First-principles data

r2SCAN predicts that Sn4Si7C in Pm ((010) plane strained biaxially by +2%) has a lattice constant a of 7.110 Å, a lattice constant b of 3.930 Å, a lattice constant c of 9.895 Å, a density of 4.105 g/cm³, a mean distance to the nearest neighbour of 2.343 Å and a shortest distance from C to its first shell of neighbours of 1.942 Å.